Computed values

F_i defect in amorphous Ga-Zn oxide, cation ratio Ga:Zn = 1:1 (charge -1, as a fluoride ion, with F bonded to Zn at 1.96 Å, Ga at 1.98 Å, Zn at 2.22 Å) was studied in r2SCAN (remark: a learned potential made the glass), where its highest harmonic wavenumber of the defect's atoms, with the host held equals 409 cm-1 and its Bader charge of that F equals -0.79 e. Within r2SCAN, O_i in amorphous InGaZnO₄ generated with a cooling rate of 270 K/ps (charge -2, as an oxide ion, with O bonded to Ga at 1.84 Å, Ga at 1.88 Å, Zn at 2.07 Å, In at 2.31 Å) (remark: a learned potential made the glass) is found to have a highest harmonic wavenumber of the defect's atoms, with the host held of 724 cm-1 and a Bader charge of that O of -1.32 e. N_O in amorphous In-Ga-Zn-O (In:Ga:Zn = 3:2:1) (charge -1, as a nitride ion, with N bonded to Ga at 1.88 Å, Zn at 1.97 Å, In at 2.13 Å, In at 2.16 Å) was studied in r2SCAN (remark: a learned potential made the glass), where its highest harmonic wavenumber of the defect's atoms, with the host held equals 712 cm-1 and its Bader charge of that N equals -1.56 e. F_i defect in amorphous In-Ga oxide, cation ratio In:Ga = 2:1 (charge state -1, fluoride ion, bond lengths F–Ga 1.98 Å, F–In 2.21 and 2.35 Å) was studied in r2SCAN (remark: a learned potential made the glass), where its highest harmonic wavenumber of the defect's atoms, with the host held equals 424 cm-1 and its Bader charge of that F equals -0.80 e.